First-principles data

gaseous PtMe⁻, singlet, anion of: methylplatinum / ωB97X-D3(BJ) / Hirshfeld atomic charge of Pt: -0.63 e / Hirshfeld charge of the methyl ligand: -0.36 e